r2SCAN-D4/SMD//B3LYP-D4 predicts that aqueous-phase H3PO4-mediated hydrolysis of the Si–N linkage in hydrogen-rich nitride or polysilazane modeled as the SiH3-NHSiH3 cluster (extra explicit waters: 3, etchant: 1 M, mechanism: associative) (remark: this method missed its lab check) has a Gibbs energy of the reactant complex relative to the separated reactants (25 °C) of 31.4 kJ/mol, a Gibbs energy of the first transition state relative to the separated reactants (Si-O forms, 25 °C) of 51.0 kJ/mol, a Gibbs energy of the intermediate relative to the separated reactants (adduct, 25 °C) of 26.9 kJ/mol and a Gibbs energy of the product complex relative to the separated reactants (25 °C) of -23.1 kJ/mol.
ωB97M-V/SMD//B3LYP-D4 predicts that the aqueous cleavage of the Hf-O bond of Hf(OH)3-OTi(OH)3 (a cluster model of doped or mixed HfO2) by water (extra explicit H2O: 3, medium: pure water, reaction: hydrolysis) (remark: this method missed its lab check; includes the metal's uptake of water; the metal may hold too few waters; forms with a further bridge, which can be much lower, were left out) has a Gibbs energy of the reactant complex relative to the separated reactants (25 °C) of -59.4 kJ/mol, a Gibbs energy of the transition state relative to the separated reactants (Hf-O breaks, 25 °C) of 17.1 kJ/mol and a Gibbs energy of the product complex relative to the separated reactants (25 °C) of -25.1 kJ/mol.
r2SCAN-D4/SMD//B3LYP-D4 gives the cleavage of the Si–Si bond in the Si cluster model Si(SiH3)3-SiH3 by aqueous F⁻ (adduct-free direct pathway, 1 M etchant, 3 added explicit waters) (remark: this method missed its lab check) a Gibbs energy of the reactant complex relative to the separated reactants (25 °C) of 36.2 kJ/mol, a Gibbs energy of the first transition state relative to the separated reactants (Si-F forms and Si-Si breaks, 25 °C) of 133.1 kJ/mol, a Gibbs energy of the intermediate relative to the separated reactants (with the bond broken and a new group on the center, 25 °C) of 127.6 kJ/mol, a Gibbs energy of the second transition state relative to the separated reactants (Si-O forms and H transfer, 25 °C) of 124.7 kJ/mol and a Gibbs energy of the product complex relative to the separated reactants (25 °C) of 20.5 kJ/mol.
DLPNO-CCSD(T)/CBS//B3LYP-D4 plus ωB97M-V/SMD solvation gives the aqueous cleavage of the Si-Si bond of SiH(SiH3)2-SiH3 (a cluster model of silicon) by HCl (3 further explicit waters, etchant at 1 mol/L, its parts already together, direct path with no adduct) (remark: this method missed its lab check) a Gibbs energy of the reactant complex relative to the separated reactants (25 °C) of 31.2 kJ/mol, a Gibbs energy of the transition state relative to the separated reactants (Si-Cl forms, Si-Si breaks and H transfer, 25 °C) of 148.7 kJ/mol and a Gibbs energy of the product complex relative to the separated reactants (25 °C) of -15.0 kJ/mol.